When substitutional Cu on Si sites at the (112)[1-10] symmetric tilt grain boundary of C11b-MoSi2 (solute at the Si site with the most free volume, 1 atom per 0.82 nm²) is calculated with r²SCAN (remark: not checked against measurements), the segregation energy from a substitutional site in bulk MoSi2 (negative if bound) is -0.34 eV.